Simulation summary

| crystal | space group | method | result |
|---|---|---|---|
| TiPtCu2 | P21/m | r²SCAN | average Bader volume of Ti 9.3 Å^3; average Bader volume of Pt 19.3 Å^3; average Bader volume of Cu 12.9 Å^3 |
| C10H5F4MnO2 | P-1, #2 | r²SCAN+rVV10 | average Bader volume of Mn 8.5 Å^3; average Bader volume of H 6.1 Å^3; average Bader volume of C 9.6 Å^3; average Bader volume of O 18.5 Å^3; average Bader volume of F 15.2 Å^3 |
| CaCuScTeSe2 | Cmcm, #63 | r²SCAN | average Bader volume of Ca 14.6 Å^3; average Bader volume of Cu 14.3 Å^3; average Bader volume of Sc 11.2 Å^3; average Bader volume of Te 37.2 Å^3; average Bader volume of Se 32.9 Å^3 |
| Mg2Ni5AlB2 | P4/mbm | r²SCAN | average Bader volume of Mg 5.1 Å^3; average Bader volume of Ni 14.8 Å^3; average Bader volume of Al 7.5 Å^3; average Bader volume of B 8.7 Å^3 |
| Y2MgS4 | Cmc21, #36 | r²SCAN | average Bader volume of Y 14.5 Å^3; average Bader volume of Mg 5.8 Å^3; average Bader volume of S 29.3 Å^3 |
| SrP2O6 | P21, #4 | r²SCAN | average Bader volume of Sr 17.4 Å^3; average Bader volume of P 2.8 Å^3; average Bader volume of O 17.3 Å^3 |
| KNaMoF6 | P-31c, #163 | r²SCAN+U | average Bader volume of K 20.7 Å^3; average Bader volume of Na 8.3 Å^3; average Bader volume of Mo 10.5 Å^3; average Bader volume of F 17.7 Å^3 |
| BaLuCuSe3 | Cmcm, #63 | r²SCAN+rVV10 | average Bader volume of Ba 26.2 Å^3; average Bader volume of Lu 14.2 Å^3; average Bader volume of Cu 14.2 Å^3; average Bader volume of Se 31.2 Å^3 |
| HfPt2Zn2 | Fddd, #70 | r²SCAN | average Bader volume of Hf 13.0 Å^3; average Bader volume of Pt 21.7 Å^3; average Bader volume of Zn 12.8 Å^3 |
| C6H2O2Cl4·3H2O | P-1, #2 | r²SCAN+rVV10 | average Bader volume of C 8.0 Å^3; average Bader volume of H 1.8 Å^3; average Bader volume of O 16.9 Å^3; average Bader volume of Cl 27.1 Å^3 |
| C12H36Cl2MoP4 | I-42m | r²SCAN+rVV10 | average Bader volume of Mo 15.8 Å^3; average Bader volume of C 12.3 Å^3; average Bader volume of P 11.4 Å^3; average Bader volume of H 6.6 Å^3; average Bader volume of Cl 33.5 Å^3 |
| Rb2NaMnBr6 | Fm-3m, #225 | r²SCAN+U+rVV10 | average Bader volume of Rb 30.2 Å^3; average Bader volume of Na 8.6 Å^3; average Bader volume of Mn 10.6 Å^3; average Bader volume of Br 38.2 Å^3 |